Calculated properties

Calculations on a Cu-for-In substitution in bixbyite indium oxide (Ia-3) (charge -1, spin 1/2, on the In site with 6 O at a mean 2.19 Å, about C2 symmetry, nucleus: In with 6 O at 2.11 to 2.22 Å, 3.4 Å from the atom with the most spin, mean of 2 alike) with DD-PBE0 on HSE06 geometries (remark: the isotropic part lacks core polarization) yield a ¹¹⁵In isotropic hyperfine constant of -10.4 MHz and an anisotropic ¹¹⁵In hyperfine interaction constant b (A∥ = a + 2b) of 0.32 MHz.